Simulation summary

HSE06 predicts that an As-for-Si substitution paired with a F-for-O substitution in alpha-quartz SiO2 has a metastable (2−/−) level relative to the valence band maximum of 6.43 eV and a metastable (2−/−) level's depth below the conduction band minimum of 1.35 eV.

HSE06 predicts that a Ga-on-Zn antisite defect paired with a N-for-O substitution in Ga1 In1 O4 Zn1 (#10) (long-range-ordered alloy) has a metastable (2+/3+) level relative to the valence band maximum of 0.43 eV, a metastable (2+/3+) level's depth below the conduction band minimum of 2.55 eV, a metastable (+/2+) level relative to the valence band maximum of 0.14 eV and a metastable (+/2+) level's depth below the conduction band minimum of 2.85 eV.

r2SCAN predicts that S on N's site next to interstitial H in BN (F-43m) (remark: S_N–H_i(+2) is lower with its parts further apart) has a metastable (+/2+) level relative to the valence band maximum of 2.04 eV.

HSE06 predicts that an interstitial H atom paired with an interstitial H atom in theta-Al2O3 has a metastable (+/2+) level relative to the valence band maximum of 5.01 eV, a metastable (+/2+) level's depth below the conduction band minimum of 1.56 eV, a metastable (0/+) level relative to the valence band maximum of 1.90 eV, a metastable (0/+) level's depth below the conduction band minimum of 4.67 eV, a metastable (−/0) level relative to the valence band maximum of 6.54 eV and a metastable (−/0) level's depth below the conduction band minimum of 0.03 eV.

HSE06 predicts that an Al-for-Hf substitution paired with an Y-for-Zr substitution in Hf1 O4 Zr1 (#7) (long-range-ordered alloy) (remark: the host may rearrange around Al_Hf–Y_Zr(0)) has a metastable (−/0) level relative to the valence band maximum of 1.72 eV and a metastable (−/0) level's depth below the conduction band minimum of 3.86 eV.

r2SCAN gives Si on Hf's site next to Sr on Hf's site in monoclinic HfO2 (P21/c) a metastable (2−/−) level relative to the valence band maximum of 0.90 eV and a metastable (3−/2−) level relative to the valence band maximum of 4.69 eV.

PBE0 predicts that a Sc-for-Zr substitution paired with an interstitial F atom in monoclinic ZrO2 (remark: Sc_Zr–F_i(0) can rearrange into a lower defect; the host may rearrange around Sc_Zr–F_i(0); Sc_Zr–F_i can rearrange into a lower defect) has a metastable (−/0) level relative to the valence band maximum of 1.86 eV.

r2SCAN predicts that an indium–oxygen divacancy in bixbyite In2O3 (#206) (remark: the host may rearrange around v_In–v_O(+2)) has a metastable (+/2+) level relative to the valence band maximum of 0.80 eV.